DFT results

We ran r²SCAN on CoPtPdAg [Pmmm] (remark: doubtful: it includes the strain energy of another functional's geometry) and found that its heat of formation is 0.03 eV per atom.